DFT results

| Compound | Space group | Functional | Remark | Result |
|---|---|---|---|---|
| film of YF3(010) on SiC2N4(100) | - | r2SCAN+rVV10 | - | work of separation 0.781 J m-2; shortest film–substrate distance 1.65 Å; dipole-induced potential shift at the interface -1.72 eV |
| HfSn | P2_13 | DFT-PBEsol | - | density 11.26 g/cc; formation energy ΔEcp relative to the most competing phases 103 meV/atom; density of states at the Fermi energy 0.89 per eV per atom |
| ML TiS3/RhTe2 | - | r2SCAN+rVV10 with HSE06 band edges | this method failed a lab check: a barrier's change between two contacts, against spectra | n-SBH 0.507 eV; p-SBH 0.608 eV |
| Pnma Sb2S3(100) on I-42d CuInS2(110) | - | r2SCAN+rVV10 with HSE06 band edges | - | valence-band edge of Sb2S3 above that of CuInS2 -0.611 eV; conduction-band edge of Sb2S3 above that of CuInS2 -0.0147 eV |
| rock-salt SrO | Fm-3m | DD-r2SCANH with spin-orbit coupling | - | DD-r²SCANH direct–fundamental gap difference Eg,dir − Eg 0.08 eV |
| film of AlWO4(20-1) on ZnSe(110) | - | r2SCAN+rVV10 | - | work of separation 0.289 J m-2; shortest film–substrate distance 2.10 Å; dipole-induced potential shift at the interface -0.128 eV |
| F-43m InSb(110) on Fm-3m SrTe(100), fit 2 | - | r2SCAN+rVV10 | - | work of separation 0.267 J m-2; shortest film–substrate distance 3.57 Å; dipole-induced potential shift at the interface 0.355 eV |
| Na3P(0001)/PbSe(111) heterostructure | - | r2SCAN+rVV10 with HSE06 band edges | - | valence-band edge of Na3P above that of PbSe -0.0787 eV; conduction-band edge of Na3P above that of PbSe 0.768 eV |